Simulation summary

* BiGaSe2Te, 2D slab: DFT-PBEsol E_vac − EF 5.5 eV
* MoVS4 (space group P-6m2), +3% biaxial (0001) strain at constant perpendicular cell length: PBE+D3(BJ) mean nearest-neighbour distance 2.395 Å, shortest V–X distance (X in the first shell) 2.371 Å, first-shell V bond distance (max.) 2.371 Å